DFT results

Calculations on LiZnAlAs<sub>2</sub> (P-4m2, tetragonal) with HSEsol yield an ion-clamped dielectric constant of 8.99, a lowest zone-center optical phonon frequency of 99 cm-1 and a maximum zone-center phonon frequency with LO-TO splitting of 417 cm-1.
Calculations on BiCoO(PO<sub>4</sub>) (P2<sub>1</sub>/c, monoclinic) with HSE06, on the structure from r²SCAN+U yield an ion-clamped dielectric constant of 3.69.
Calculations on AlN (F-43m) with r2SCAN meta-GGA yield an ion-clamped dielectric constant of 4.25, a lowest zone-center optical phonon frequency of 665 cm-1, a maximum zone-center phonon frequency with LO-TO splitting of 913 cm-1 and a mean polar phonon frequency of 665 cm-1. In experiments on it, the electronic permittivity is 4.2 (zinc blende).
Calculations on Ba3Be4Si4B4O21 (Pmn21) with r2SCAN meta-GGA yield an ion-clamped dielectric constant of 3.00, a lowest zone-center optical phonon frequency of 72 cm-1, a maximum zone-center phonon frequency with LO-TO splitting of 1226 cm-1 and a mean polar phonon frequency of 151 cm-1.